Simulation summary

bcc Fe, Si_Fe defect by RPBE (remark: this method missed its lab check) => change in formation energy at a hydrostatic volume change of -1.5% 20 meV, change in formation energy at a hydrostatic volume change of +1.5% -30 meV, change in formation energy at -2% biaxial strain in the (110) plane 26 meV, change in formation energy at +2% biaxial strain in the (110) plane -46 meV, change in formation energy at -1% strain under uniaxial stress along [100] 3 meV, change in formation energy at +1% strain under uniaxial stress along [100] -7 meV
ZrSiO4 (I41/amd), vacancy of O, in its lowest form at each charge by HSE (remark: not checked against measurements) => change in formation energy at a hydrostatic volume change of -1.5% (charge +2, Fermi level at the valence band top) 44 meV, change in formation energy at a hydrostatic volume change of +1.5% (charge +2, Fermi level at the valence band top) -55 meV, change in formation energy at -2% biaxial strain in the (001) plane (charge +2, Fermi level at the valence band top) 58 meV, change in formation energy at +2% biaxial strain in the (001) plane (charge +2, Fermi level at the valence band top) -90 meV, change in formation energy at -1% strain under uniaxial stress along [100] in the most favourable orientation (charge +2, Fermi level at the valence band top) -67 meV, change in formation energy at +1% strain under uniaxial stress along [100] in the most favourable orientation (charge +2, Fermi level at the valence band top) -114 meV
diamond cubic Si (Fd-3m), Zn_Si defect, in its lowest form at each charge by HSE => change in formation energy at a hydrostatic volume change of -1.5% (charge -2, Fermi level at the valence band top) 19 meV, change in formation energy at a hydrostatic volume change of +1.5% (charge -2, Fermi level at the valence band top) -23 meV, change in formation energy at -2% biaxial strain in the (001) plane in the most favourable orientation (charge -2, Fermi level at the valence band top) -169 meV, change in formation energy at +2% biaxial strain in the (001) plane in the most favourable orientation (charge -2, Fermi level at the valence band top) -384 meV, change in formation energy at -1% strain under uniaxial stress along [110] in the most favourable orientation (charge -2, Fermi level at the valence band top) -141 meV, change in formation energy at +1% strain under uniaxial stress along [110] in the most favourable orientation (charge -2, Fermi level at the valence band top) -89 meV
C-type Y2O3, H_i defect, in its lowest form at each charge by HSE (remark: not checked against measurements) => change in formation energy at a hydrostatic volume change of -1.5% (charge +1, Fermi level at the valence band top) 37 meV, change in formation energy at a hydrostatic volume change of +1.5% (charge +1, Fermi level at the valence band top) -37 meV, change in formation energy at -2% biaxial strain in the (001) plane in the most favourable orientation (charge +1, Fermi level at the valence band top) -9 meV, change in formation energy at +2% biaxial strain in the (001) plane in the most favourable orientation (charge +1, Fermi level at the valence band top) -38 meV, change in formation energy at -1% strain under uniaxial stress along [110] in the most favourable orientation (charge +1, Fermi level at the valence band top) -13 meV, change in formation energy at +1% strain under uniaxial stress along [110] in the most favourable orientation (charge +1, Fermi level at the valence band top) -21 meV
ZnTe (F-43m), H_i defect, in its lowest form at each charge by HSE (remark: not checked against measurements) => change in formation energy at a hydrostatic volume change of -1.5% (charge -1, Fermi level at the valence band top) 18 meV, change in formation energy at a hydrostatic volume change of +1.5% (charge -1, Fermi level at the valence band top) -23 meV, change in formation energy at -2% biaxial strain in the (001) plane in the most favourable orientation (charge -1, Fermi level at the valence band top) -50 meV, change in formation energy at +2% biaxial strain in the (001) plane in the most favourable orientation (charge -1, Fermi level at the valence band top) -132 meV, change in formation energy at -1% strain under uniaxial stress along [110] in the most favourable orientation (charge -1, Fermi level at the valence band top) -56 meV, change in formation energy at +1% strain under uniaxial stress along [110] in the most favourable orientation (charge -1, Fermi level at the valence band top) -35 meV
c-BAs, C_As-H_i associate, in its lowest form at each charge by HSE (remark: not checked against measurements) => change in formation energy at a hydrostatic volume change of -1.5% (charge 0) -119 meV, change in formation energy at a hydrostatic volume change of +1.5% (charge 0) 114 meV, change in formation energy at -2% biaxial strain in the (001) plane in the most favourable orientation (charge 0) -252 meV, change in formation energy at +2% biaxial strain in the (001) plane in the most favourable orientation (charge 0) 220 meV, change in formation energy at -1% strain under uniaxial stress along [110] in the most favourable orientation (charge 0) -104 meV, change in formation energy at +1% strain under uniaxial stress along [110] in the most favourable orientation (charge 0) 11 meV
zinc-blende SiGe (F-43m), C_i defect, an ordered alloy, in its lowest form at each charge by HSE (remark: not checked against measurements) => change in formation energy at a hydrostatic volume change of -1.5% (charge +1, Fermi level at the valence band top) 87 meV, change in formation energy at a hydrostatic volume change of +1.5% (charge +1, Fermi level at the valence band top) -85 meV, change in formation energy at -2% biaxial strain in the (001) plane in the most favourable orientation (charge +1, Fermi level at the valence band top) -75 meV, change in formation energy at +2% biaxial strain in the (001) plane in the most favourable orientation (charge +1, Fermi level at the valence band top) -140 meV, change in formation energy at -1% strain under uniaxial stress along [110] in the most favourable orientation (charge +1, Fermi level at the valence band top) -27 meV, change in formation energy at +1% strain under uniaxial stress along [110] in the most favourable orientation (charge +1, Fermi level at the valence band top) -35 meV
MnP-type NiSi (Pnma), Ge on Si's site by GGA-PBEsol (remark: not checked against measurements) => change in formation energy at a hydrostatic volume change of -1.5% 46 meV, change in formation energy at a hydrostatic volume change of +1.5% -45 meV, change in formation energy at -2% biaxial strain in the (001) plane 62 meV, change in formation energy at +2% biaxial strain in the (001) plane -60 meV, change in formation energy at -1% strain under uniaxial stress along [100] 12 meV, change in formation energy at +1% strain under uniaxial stress along [100] -12 meV
monoclinic HfO2 (P2_1/c), Mg_Hf-N_O associate, in its lowest form at each charge by HSE (remark: the supercell may bias an open shell's anisotropy; not checked against measurements) => change in formation energy at a hydrostatic volume change of -1.5% (charge +2, Fermi level at the valence band top) 85 meV, change in formation energy at a hydrostatic volume change of +1.5% (charge +2, Fermi level at the valence band top) -114 meV, change in formation energy at -2% biaxial strain in the (001) plane (charge +2, Fermi level at the valence band top) 105 meV, change in formation energy at +2% biaxial strain in the (001) plane (charge +2, Fermi level at the valence band top) -305 meV, change in formation energy at -1% strain under uniaxial stress along [100] (charge +2, Fermi level at the valence band top) 11 meV, change in formation energy at +1% strain under uniaxial stress along [100] (charge +2, Fermi level at the valence band top) -29 meV
low quartz (SiO2), Ir_Si defect, in its lowest form at each charge by HSE (remark: the supercell may bias an open shell's anisotropy; not checked against measurements) => change in formation energy at a hydrostatic volume change of -1.5% (charge -1, Fermi level at the valence band top) 36 meV, change in formation energy at a hydrostatic volume change of +1.5% (charge -1, Fermi level at the valence band top) -32 meV, change in formation energy at -2% biaxial strain in the (001) plane (charge -1, Fermi level at the valence band top) -19 meV, change in formation energy at +2% biaxial strain in the (001) plane (charge -1, Fermi level at the valence band top) 39 meV, change in formation energy at -1% strain under uniaxial stress along [100] in the most favourable orientation (charge -1, Fermi level at the valence band top) -40 meV, change in formation energy at +1% strain under uniaxial stress along [100] in the most favourable orientation (charge -1, Fermi level at the valence band top) -70 meV
face-centered cubic Pt, Ti_Pt defect by GGA-PBEsol (remark: this method missed its lab check) => change in formation energy at a hydrostatic volume change of -1.5% -24 meV, change in formation energy at a hydrostatic volume change of +1.5% 20 meV, change in formation energy at -2% biaxial strain in the (111) plane 17 meV, change in formation energy at +2% biaxial strain in the (111) plane 67 meV, change in formation energy at -1% strain under uniaxial stress along [100] -2 meV, change in formation energy at +1% strain under uniaxial stress along [100] 3 meV
4H-SiC (P6_3mc), Ru_i defect, in its lowest form at each charge by HSE (remark: not checked against measurements) => change in formation energy at a hydrostatic volume change of -1.5% (charge +2, Fermi level at the valence band top) 242 meV, change in formation energy at a hydrostatic volume change of +1.5% (charge +2, Fermi level at the valence band top) -231 meV, change in formation energy at -2% biaxial strain in the (001) plane (charge +2, Fermi level at the valence band top) 886 meV, change in formation energy at +2% biaxial strain in the (001) plane (charge +2, Fermi level at the valence band top) -464 meV, change in formation energy at -1% strain under uniaxial stress along [100] in the most favourable orientation (charge +2, Fermi level at the valence band top) 273 meV, change in formation energy at +1% strain under uniaxial stress along [100] in the most favourable orientation (charge +2, Fermi level at the valence band top) -61 meV
theta-Al2O3 (C2/m), Mg_Al defect, in its lowest form at each charge by HSE (remark: the supercell may bias an open shell's anisotropy; not checked against measurements) => change in formation energy at a hydrostatic volume change of -1.5% (charge +1, Fermi level at the valence band top) 138 meV, change in formation energy at a hydrostatic volume change of +1.5% (charge +1, Fermi level at the valence band top) -140 meV, change in formation energy at -2% biaxial strain in the (001) plane (charge +1, Fermi level at the valence band top) 263 meV, change in formation energy at +2% biaxial strain in the (001) plane (charge +1, Fermi level at the valence band top) -281 meV, change in formation energy at -1% strain under uniaxial stress along [100] (charge +1, Fermi level at the valence band top) 26 meV, change in formation energy at +1% strain under uniaxial stress along [100] (charge +1, Fermi level at the valence band top) -26 meV
MgO (Fm-3m), F_O-v_Mg associate, in its lowest form at each charge by HSE (remark: the supercell may bias an open shell's anisotropy; not checked against measurements) => change in formation energy at a hydrostatic volume change of -1.5% (charge +1, Fermi level at the valence band top) 37 meV, change in formation energy at a hydrostatic volume change of +1.5% (charge +1, Fermi level at the valence band top) -45 meV, change in formation energy at -2% biaxial strain in the (001) plane in the most favourable orientation (charge +1, Fermi level at the valence band top) 70 meV, change in formation energy at +2% biaxial strain in the (001) plane in the most favourable orientation (charge +1, Fermi level at the valence band top) -112 meV, change in formation energy at -1% strain under uniaxial stress along [110] in the most favourable orientation (charge +1, Fermi level at the valence band top) 35 meV, change in formation energy at +1% strain under uniaxial stress along [110] in the most favourable orientation (charge +1, Fermi level at the valence band top) 6 meV
monoclinic ZrO2 (P2_1/c), Fe_Zr defect, in its lowest form at each charge by HSE (remark: the spin is unsure; the supercell may bias an open shell's anisotropy; not checked against measurements) => change in formation energy at a hydrostatic volume change of -1.5% (charge 0) -57 meV, change in formation energy at a hydrostatic volume change of +1.5% (charge 0) 52 meV, change in formation energy at -2% biaxial strain in the (001) plane (charge 0) -286 meV, change in formation energy at +2% biaxial strain in the (001) plane (charge 0) 159 meV, change in formation energy at -1% strain under uniaxial stress along [100] (charge 0) -19 meV, change in formation energy at +1% strain under uniaxial stress along [100] (charge 0) 19 meV
C (Fd-3m), Zn_C defect, in its lowest form at each charge by HSE => change in formation energy at a hydrostatic volume change of -1.5% (charge -1, Fermi level at the valence band top) 452 meV, change in formation energy at a hydrostatic volume change of +1.5% (charge -1, Fermi level at the valence band top) -443 meV, change in formation energy at -2% biaxial strain in the (001) plane in the most favourable orientation (charge -1, Fermi level at the valence band top) 810 meV, change in formation energy at +2% biaxial strain in the (001) plane in the most favourable orientation (charge -1, Fermi level at the valence band top) -1446 meV, change in formation energy at -1% strain under uniaxial stress along [110] in the most favourable orientation (charge -1, Fermi level at the valence band top) 130 meV, change in formation energy at +1% strain under uniaxial stress along [110] in the most favourable orientation (charge -1, Fermi level at the valence band top) -363 meV
A-type La2O3, N_O-v_O associate, in its lowest form at each charge by HSE (remark: the supercell may bias an open shell's anisotropy; not checked against measurements) => change in formation energy at a hydrostatic volume change of -1.5% (charge 0) 68 meV, change in formation energy at a hydrostatic volume change of +1.5% (charge 0) -77 meV, change in formation energy at -2% biaxial strain in the (001) plane (charge 0) 246 meV, change in formation energy at +2% biaxial strain in the (001) plane (charge 0) -255 meV, change in formation energy at -1% strain under uniaxial stress along [100] in the most favourable orientation (charge 0) 22 meV, change in formation energy at +1% strain under uniaxial stress along [100] in the most favourable orientation (charge 0) -20 meV
w-AlN, Ge_Al-v_N associate, in its lowest form at each charge by HSE (remark: not checked against measurements) => change in formation energy at a hydrostatic volume change of -1.5% (charge +2, Fermi level at the valence band top) 34 meV, change in formation energy at a hydrostatic volume change of +1.5% (charge +2, Fermi level at the valence band top) -43 meV, change in formation energy at -2% biaxial strain in the (001) plane (charge +2, Fermi level at the valence band top) -341 meV, change in formation energy at +2% biaxial strain in the (001) plane (charge +2, Fermi level at the valence band top) 258 meV, change in formation energy at -1% strain under uniaxial stress along [100] in the most favourable orientation (charge +2, Fermi level at the valence band top) -74 meV, change in formation energy at +1% strain under uniaxial stress along [100] in the most favourable orientation (charge +2, Fermi level at the valence band top) 41 meV
ZnGaInO4 (P2/m), Al_Zn-F_i associate, with its cations ordered, in its lowest form at each charge by HSE (remark: not checked against measurements) => change in formation energy at a hydrostatic volume change of -1.5% (charge 0) 72 meV, change in formation energy at a hydrostatic volume change of +1.5% (charge 0) -78 meV, change in formation energy at -2% biaxial strain in the (001) plane (charge 0) 408 meV, change in formation energy at +2% biaxial strain in the (001) plane (charge 0) -426 meV, change in formation energy at -1% strain under uniaxial stress along [100] (charge 0) 63 meV, change in formation energy at +1% strain under uniaxial stress along [100] (charge 0) -60 meV
3C-GaP, v_P defect, in its lowest form at each charge by HSE (remark: not checked against measurements) => change in formation energy at a hydrostatic volume change of -1.5% (charge +3, Fermi level at the valence band top) 179 meV, change in formation energy at a hydrostatic volume change of +1.5% (charge +3, Fermi level at the valence band top) -182 meV, change in formation energy at +2% biaxial strain in the (001) plane in the most favourable orientation (charge +3, Fermi level at the valence band top) 95 meV, change in formation energy at -1% strain under uniaxial stress along [110] in the most favourable orientation (charge +3, Fermi level at the valence band top) 242 meV, change in formation energy at +1% strain under uniaxial stress along [110] in the most favourable orientation (charge +3, Fermi level at the valence band top) 29 meV
β-Si3N4, Cr_Si defect, in its lowest form at each charge by HSE (remark: the supercell may bias an open shell's anisotropy; not checked against measurements) => change in formation energy at a hydrostatic volume change of -1.5% (charge -2, Fermi level at the valence band top) 274 meV, change in formation energy at a hydrostatic volume change of +1.5% (charge -2, Fermi level at the valence band top) -275 meV, change in formation energy at -2% biaxial strain in the (001) plane (charge -2, Fermi level at the valence band top) 452 meV, change in formation energy at +2% biaxial strain in the (001) plane (charge -2, Fermi level at the valence band top) -553 meV, change in formation energy at -1% strain under uniaxial stress along [100] in the most favourable orientation (charge -2, Fermi level at the valence band top) 0 meV, change in formation energy at +1% strain under uniaxial stress along [100] in the most favourable orientation (charge -2, Fermi level at the valence band top) -120 meV
wurtzite GaN (P6_3mc), Zr_Ga defect, in its lowest form at each charge by HSE (remark: not checked against measurements) => change in formation energy at a hydrostatic volume change of -1.5% (charge +1, Fermi level at the valence band top) 145 meV, change in formation energy at a hydrostatic volume change of +1.5% (charge +1, Fermi level at the valence band top) -139 meV, change in formation energy at -2% biaxial strain in the (001) plane (charge +1, Fermi level at the valence band top) 421 meV, change in formation energy at +2% biaxial strain in the (001) plane (charge +1, Fermi level at the valence band top) -289 meV, change in formation energy at -1% strain under uniaxial stress along [100] (charge +1, Fermi level at the valence band top) 108 meV, change in formation energy at +1% strain under uniaxial stress along [100] (charge +1, Fermi level at the valence band top) -38 meV
bixbyite In2O3, Ru_In defect, in its lowest form at each charge by HSE (remark: the supercell may bias an open shell's anisotropy; not checked against measurements) => change in formation energy at a hydrostatic volume change of -1.5% (charge 0) -91 meV, change in formation energy at a hydrostatic volume change of +1.5% (charge 0) 88 meV, change in formation energy at -2% biaxial strain in the (001) plane in the most favourable orientation (charge 0) -145 meV, change in formation energy at +2% biaxial strain in the (001) plane in the most favourable orientation (charge 0) 110 meV, change in formation energy at -1% strain under uniaxial stress along [110] in the most favourable orientation (charge 0) -25 meV, change in formation energy at +1% strain under uniaxial stress along [110] in the most favourable orientation (charge 0) 16 meV
L12 Al3Sc (Pm-3m), Au on Al's site by GGA-PBEsol (remark: not checked against measurements) => change in formation energy at a hydrostatic volume change of -1.5% 5 meV, change in formation energy at a hydrostatic volume change of +1.5% -3 meV, change in formation energy at -2% biaxial strain in the (001) plane in the most favourable orientation -15 meV, change in formation energy at +2% biaxial strain in the (001) plane in the most favourable orientation -47 meV, change in formation energy at -1% strain under uniaxial stress along [100] in the most favourable orientation -18 meV, change in formation energy at +1% strain under uniaxial stress along [100] in the most favourable orientation -11 meV
tetragonal GeO2, Y_Ge defect, in its lowest form at each charge by HSE (remark: the supercell may bias an open shell's anisotropy; not checked against measurements) => change in formation energy at a hydrostatic volume change of -1.5% (charge +1, Fermi level at the valence band top) 402 meV, change in formation energy at a hydrostatic volume change of +1.5% (charge +1, Fermi level at the valence band top) -394 meV, change in formation energy at -2% biaxial strain in the (001) plane (charge +1, Fermi level at the valence band top) 576 meV, change in formation energy at +2% biaxial strain in the (001) plane (charge +1, Fermi level at the valence band top) -504 meV, change in formation energy at -1% strain under uniaxial stress along [100] (charge +1, Fermi level at the valence band top) 64 meV, change in formation energy at +1% strain under uniaxial stress along [100] (charge +1, Fermi level at the valence band top) -84 meV
zincite (ZnO), Li_i defect, in its lowest form at each charge by HSE (remark: not checked against measurements) => change in formation energy at a hydrostatic volume change of -1.5% (charge +1, Fermi level at the valence band top) 82 meV, change in formation energy at a hydrostatic volume change of +1.5% (charge +1, Fermi level at the valence band top) -81 meV, change in formation energy at -2% biaxial strain in the (001) plane (charge +1, Fermi level at the valence band top) 144 meV, change in formation energy at +2% biaxial strain in the (001) plane (charge +1, Fermi level at the valence band top) -138 meV, change in formation energy at -1% strain under uniaxial stress along [100] (charge +1, Fermi level at the valence band top) 37 meV, change in formation energy at +1% strain under uniaxial stress along [100] (charge +1, Fermi level at the valence band top) -4 meV
beta-Ga2O3 (C2/m), N_i defect, in its lowest form at each charge by HSE (remark: the supercell may bias an open shell's anisotropy; not checked against measurements) => change in formation energy at a hydrostatic volume change of -1.5% (charge +1, Fermi level at the valence band top) 196 meV, change in formation energy at a hydrostatic volume change of +1.5% (charge +1, Fermi level at the valence band top) -192 meV, change in formation energy at -2% biaxial strain in the (001) plane (charge +1, Fermi level at the valence band top) 166 meV, change in formation energy at +2% biaxial strain in the (001) plane (charge +1, Fermi level at the valence band top) -30 meV, change in formation energy at -1% strain under uniaxial stress along [100] (charge +1, Fermi level at the valence band top) 13 meV, change in formation energy at +1% strain under uniaxial stress along [100] (charge +1, Fermi level at the valence band top) -10 meV
zinc-blende CdTe (F-43m), interstitial H next to interstitial H, in its lowest form at each charge by HSE (remark: not checked against measurements) => change in formation energy at a hydrostatic volume change of -1.5% (charge 0) 21 meV, change in formation energy at a hydrostatic volume change of +1.5% (charge 0) -20 meV, change in formation energy at -2% biaxial strain in the (001) plane in the most favourable orientation (charge 0) 20 meV, change in formation energy at +2% biaxial strain in the (001) plane in the most favourable orientation (charge 0) -24 meV, change in formation energy at -1% strain under uniaxial stress along [110] in the most favourable orientation (charge 0) 4 meV, change in formation energy at +1% strain under uniaxial stress along [110] in the most favourable orientation (charge 0) -7 meV
diamond-cubic Ge (Fd-3m), As on Ge's site next to P on Ge's site, in its lowest form at each charge by HSE (remark: the pair may not be bound) => change in formation energy at a hydrostatic volume change of -1.5% (charge +2, Fermi level at the valence band top) 1 meV, change in formation energy at a hydrostatic volume change of +1.5% (charge +2, Fermi level at the valence band top) -1 meV, change in formation energy at -2% biaxial strain in the (001) plane in the most favourable orientation (charge +2, Fermi level at the valence band top) 194 meV, change in formation energy at -1% strain under uniaxial stress along [110] in the most favourable orientation (charge +2, Fermi level at the valence band top) 136 meV, change in formation energy at +1% strain under uniaxial stress along [110] in the most favourable orientation (charge +2, Fermi level at the valence band top) 86 meV
α-Co, Pd_Co defect by RPBE (remark: this method missed its lab check) => change in formation energy at a hydrostatic volume change of -1.5% 102 meV, change in formation energy at a hydrostatic volume change of +1.5% -97 meV, change in formation energy at -2% biaxial strain in the (001) plane 223 meV, change in formation energy at +2% biaxial strain in the (001) plane -198 meV, change in formation energy at -1% strain under uniaxial stress along [100] 31 meV, change in formation energy at +1% strain under uniaxial stress along [100] -28 meV
zinc-blende GaAs (F-43m), Ru_i defect, in its lowest form at each charge by HSE => change in formation energy at a hydrostatic volume change of -1.5% (charge +1, Fermi level at the valence band top) 46 meV, change in formation energy at a hydrostatic volume change of +1.5% (charge +1, Fermi level at the valence band top) -42 meV, change in formation energy at -2% biaxial strain in the (001) plane in the most favourable orientation (charge +1, Fermi level at the valence band top) 1 meV, change in formation energy at +2% biaxial strain in the (001) plane in the most favourable orientation (charge +1, Fermi level at the valence band top) -14 meV, change in formation energy at -1% strain under uniaxial stress along [110] in the most favourable orientation (charge +1, Fermi level at the valence band top) 40 meV, change in formation energy at +1% strain under uniaxial stress along [110] in the most favourable orientation (charge +1, Fermi level at the valence band top) -2 meV
CaF2-type NiSi2, Ir_Ni defect by GGA-PBEsol (remark: not checked against measurements) => change in formation energy at a hydrostatic volume change of -1.5% 88 meV, change in formation energy at a hydrostatic volume change of +1.5% -82 meV, change in formation energy at -2% biaxial strain in the (001) plane 74 meV, change in formation energy at +2% biaxial strain in the (001) plane -63 meV, change in formation energy at -1% strain under uniaxial stress along [100] 10 meV, change in formation energy at +1% strain under uniaxial stress along [100] -9 meV